Computed values

crystal; symmetry; functional; result
KAgTa2N4; P-3m1; HSE; calculated band gap 2.07 eV
LiGe; Cmcm; r²SCAN; "RMS Fermi velocity vF,rms 9.53 10⁵ m/s; plasma frequency along the a axis 5.73 eV; ωp,b 3.80 eV; ωp,c 6.18 eV"